Simulation summary

crystal, space group, case, method, remark, M_tot per cell [μ_B], maximum local spin moment [μ_B]
fergusonite YNbO4, C2/c, "Hf(Y) defect, 1 of 8 replaced", PBEsol, doubtful, 0.404, 0.049